the gas-phase reaction [AlCl2(OiPr)]2 → 2 AlCl2(OiPr) by ωB97M-V//PBE0-D3(BJ) (remark: not checked against measurements) → ΔH_298K of dissociation 309.5 kJ mol⁻¹, reaction Gibbs energy, ΔrG, at T = 298 K and p = 1 bar 244 kJ mol⁻¹, reaction Gibbs energy, ΔrG, at T = 500 K and p = 1 bar 198 kJ mol⁻¹, reaction Gibbs energy, ΔrG, at T = 700 K and p = 1 bar 153 kJ mol⁻¹
gas-phase reaction [Cu(OAc)]2 → 2 Cu(OAc) by ωB97M-V//PBE0-D3(BJ) (remark: not checked against measurements; unsure, as CCSD(T) disagrees) → ΔH_298K of dissociation 351.7 kJ mol⁻¹, reaction Gibbs energy, ΔrG, at T = 298 K and p = 1 bar 290 kJ mol⁻¹, reaction Gibbs energy, ΔrG, at T = 500 K and p = 1 bar 248 kJ mol⁻¹, reaction Gibbs energy, ΔrG, at T = 700 K and p = 1 bar 206 kJ mol⁻¹
the gas-phase reaction [Al(SiH3)3]2 → 2 Al(SiH3)3 by ωB97M(2)//PBE0-D3(BJ) (remark: not checked against measurements) → ΔH_298K of dissociation 106.1 kJ mol⁻¹
gas-phase reaction Al2(CH3)6 → 2 Al(CH3)3 by RPBE//PBE0-D3(BJ) (remark: not checked against measurements) → dissociation enthalpy (T = 298 K) 35.1 kJ mol⁻¹
gas-phase reaction [GeF2]2 → 2 GeF2 by ωB97M-V//PBE0-D3(BJ) (remark: not checked against measurements) → ΔH_298K of dissociation 94.6 kJ mol⁻¹, reaction Gibbs energy, ΔrG, at T = 298 K and p = 1 bar 45 kJ mol⁻¹, reaction Gibbs energy, ΔrG, at T = 500 K and p = 1 bar 11 kJ mol⁻¹, reaction Gibbs energy, ΔrG, at T = 700 K and p = 1 bar -22 kJ mol⁻¹
gas-phase reaction [InH2(OH)]2 → 2 InH2(OH) by ωB97M-V//PBE0-D3(BJ) (remark: not checked against measurements) → ΔH_298K of dissociation 202.4 kJ mol⁻¹, reaction Gibbs energy, ΔrG, at T = 298 K and p = 1 bar 149 kJ mol⁻¹, reaction Gibbs energy, ΔrG, at T = 500 K and p = 1 bar 112 kJ mol⁻¹, reaction Gibbs energy, ΔrG, at T = 700 K and p = 1 bar 76 kJ mol⁻¹
the gas-phase reaction W2Br10 → 2 WBr5 by optB88-vdW//PBE0-D3(BJ) (remark: not checked against measurements; spin-orbit coupling is treated only roughly; a ground state's spin is unsure) → dissociation enthalpy (T = 298 K) 56.7 kJ mol⁻¹